Simulation summary

adsorbate-free Si(001)-(2x1), band of the twist of SiH2 bonded to C and Si (mixed with the rock of CH3 bonded to Si; one mode per cell) at the reacting site after the step SiH3CH3(g) → SiH2CH3* + H* (at the two atoms of one dimer (bare Si and bare Si)), A_cell = 2.4 nm² | r2SCAN+rVV10 (remark: the product may have lower forms) | harmonic vibrational frequency 606 1/cm | harmonic frequency of the deuterated isotopologue (D replacing H) 448 1/cm
alpha-quartz SiO₂, interstitial H atom (Hᵢ), charge +1, C1 symmetry, local vibrational mode: the highest of 2, mainly a stretch of O-H | PBEsol at r2SCAN's lattice (remark: may depend on the cell's size and k-points; rough, as the stretch pulls hard on its neighbours) | harmonic frequency 2661 1/cm
InGaZnO₄ in No. 10, O self-interstitial adjacent to Si replacing Ga (Oᵢ–Si_Ga), Ga and Zn ordered in rows, charge -1, C1 symmetry, local vibrational mode: the 2nd highest of 4 | r2SCAN (remark: its lab check passed, but had no case like this) | harmonic frequency 902 1/cm | harmonic LVM frequency ω with ³⁰Si instead of ²⁸Si as the defect Si atom 893 1/cm
monoclinic HfO₂ in No. 14, Mg replacing Hf adjacent to C replacing O (MgHf–CO), charge +1, at a 3-fold site of O, C1 symmetry, local vibrational mode: the only one | PBEsol at r2SCAN's lattice (remark: its lab check passed, but had no case like this) | harmonic frequency 1000 1/cm
hydroxylated α-Al2O3(0001), with 15.3 bridging OH per nm², band of the rock of CH3 bonded to Si (mixed with the antisymmetric Si-C stretch of CH3 bonded to Si; the 3rd highest in wavenumber of 3 such; 2 modes per cell) at the reacting site after the step O-H* + SiMe3(NMe2) → O-SiMe3* + HNMe2, 1.4 nm² cell | PBEsol (remark: such values missed their lab check in r2SCAN+rVV10; the product may have lower forms) | harmonic band position averaged over modes with intensities as weights 638 1/cm
β-Si₃N₄, Si-on-N antisite defect adjacent to B replacing Si (SiN–BSi), charge +2, C1 symmetry, local vibrational mode: the 2nd highest of 2, in a phonon gap | PBEsol at r2SCAN's lattice (remark: its lab check passed, but had no case like this; may lie within the host's longitudinal optical band) | harmonic frequency 768 1/cm
monoclinic Ga₂O₃, interstitial H atom adjacent to N replacing O (Hᵢ–N_O), charge 0, at a 3-fold site of O, Cs symmetry, local vibrational mode: the 2nd highest of 3, a bend or wag of H across its bond to N | RPBE at r2SCAN's lattice | harmonic frequency 1204 1/cm
monoclinic ZrO₂ in No. 14, interstitial H atom adjacent to Cl replacing O (Hᵢ–Cl_O), charge +2, at a 3-fold site of O, C1 symmetry, local vibrational mode: the 2nd highest of 2, a bend or wag of H across its bond to O | PBEsol at r2SCAN's lattice | harmonic frequency 869 1/cm
4H-SiC, missing C atom adjacent to B replacing Si (VC–BSi), 4H polytype, charge -1, C1 symmetry, local vibrational mode: the highest of 2, mostly of atoms other than the defect's B, in a phonon gap | HSE06 at r2SCAN's lattice (remark: its lab check passed, but had no case like this) | harmonic frequency 712 1/cm
wurtzite GaN in P63mc, Sc on Ga's site next to interstitial H, charge +1, Cs symmetry, local vibrational mode: the 3rd highest of 5, a bend or wag of H across its bond to N | RPBE at r2SCAN's lattice | harmonic frequency 951 1/cm
hydrogen-terminated Si₀.₅Ge₀.₅(100) (2×1 reconstruction, one hydrogen atom at each end of every dimer), band of the bend of SiH bonded to Ge and two Si (mixed with the bend of SiH bonded to two Ge and Si; 2 modes per cell), A_cell = 1.2 nm² | r2SCAN+rVV10 (remark: one random arrangement of the alloy) | harmonic band position averaged over modes with intensities as weights 621 1/cm | harmonic frequency of the deuterated isotopologue (D replacing H) 463 1/cm
bare Ru(0001) surface, band of the in-plane vibration of H bonded to three Ru (the higher in wavenumber of 2 such; one mode per cell) at the reacting site before the step OMe* + H* → MeOH (earlier: MeOH dissociates at a bond to H), A_cell = 1.0 nm² | PBEsol (remark: such values missed their lab check in r2SCAN+rVV10) | harmonic vibrational frequency 841 1/cm